{"formula": "GeSiO4", "sg": "Cmmm", "case": "(010) surface, 12.2 Å film", "xc": "r2SCAN+D3(BJ)", "surface energy σ [J/m2]": 1.5}